DFT results

CdSr3CaO5 (Cm) by SevenNet-l3i5 (machine-learned potential) => compression modulus 87 GPa
Y2Au3Al4Sn (C222), Ga substituting for Al (site 1 of 3), 1 in 12 by PBEsol (remark: doubtful: it relaxed to a cell whose proportions differ from the given one's by over 8%) => energy of substitution 0.30 eV
Zn3As2O6 (P21/c) by TM (remark: doubtful) => hole effective mass (harmonic mean over directions) 2.764 m0
Ru2CuZn9 (P4/mmm), Cu_Zn (q = 0) (site 3 of 4), 48-atom supercell, elemental reference states by r2SCAN+SOC (remark: doubtful: it includes the strain energy of another functional's geometry) => energy of formation 0.20 eV
HfNb5Mn4Ru2 (I4mm), closely spaced dopants by BEEF-vdW (remark: doubtful: it includes the strain energy of another functional's geometry) => E_int of the pair (< 0 for attraction) -0.248 eV
MgIr2Zn6 (R-3m) by r2SCAN => average volume per atom 13.9 A^3/atom
La6SbTe3S2 (C2/m), (010) surface, 13.0 Å film by BEEF-vdW => work function Φ 2.78 eV
Ag2BiInS4 (Pmn21), Si_In, 1/4 substitution by PBEsol => computed largest spacing between adjacent energy levels near the Fermi level 0.898 eV, computed electronic gap between occupied and empty levels 0.000 eV
hexagonal ZnS, Te_S, 5.56% Te-doped by r2SCAN+D3(BJ) => computed largest spacing between adjacent energy levels near the Fermi level 2.577 eV, computed electronic gap between occupied and empty levels 2.577 eV [experiment: undoped ZnS (2H, P63mc): band gap 3.91 eV (2 K, gap at Gamma)]
InGa2P2As (Imm2) by r2SCANh => computed VBM–CBM gap 1.69 eV
La6GeTe3S2 (C2/m) by SevenNet-l3i5 (machine-learned potential) => isotropic shear modulus μ (Hill approximation) 23.08 GPa, Young's modulus (Voigt–Reuss–Hill average) 60.46 GPa, Poisson's ratio from the Hill-averaged bulk and shear moduli 0.310, longitudinal acoustic velocity (polycrystalline average) 3.713 km/s, transverse acoustic velocity vT in polycrystalline form 1.950 km/s, ΘD (elastic) 207.0 K
CuGeNO (Pmc21) by TASK => computed VBM–CBM gap 1.60 eV